Simulation summary

At the LC-ωPBE-D3(BJ)/SMD//B3LYP-D4 level, H$_3$PO$_4$-induced splitting of In(OH)$_2$(H$_2$O)-OIn(OH)$_2$(H$_2$O) (In$_2$O$_3$ model cluster) at its In–O bond under aqueous conditions (3 added explicit waters, c(etchant) = 1 mol/L, via initial addition of the new group to the metal) (remark: this method missed its lab check; in ωB97M-V/SMD it lies below a neighboring minimum, so is no barrier from that side; includes the metal's uptake of water; the metal may hold too few waters; forms with a further bridge, which can be much lower, were left out) shows a relative free energy of the second transition structure (H transfer) at 25 °C, with the sum of the isolated reactants set to zero of -81.0 kJ/mol.

At the r²SCAN-D4/SMD//B3LYP-D4 level, the wet-etch step in which aqueous OH⁻ breaks the Si-N bond of the SiCN cluster model Si(NH$_2$)$_3$-N(CH$_3$)$_2$ (3 additional explicit water molecules, 1 M etchant, associative mechanism) (remark: this method missed its lab check; in ωB97M-V/SMD it lies below a neighboring minimum, so is no barrier from that side) shows a relative free energy of the second transition structure (H transfer) at 25 °C, with the sum of the isolated reactants set to zero of 27.7 kJ/mol.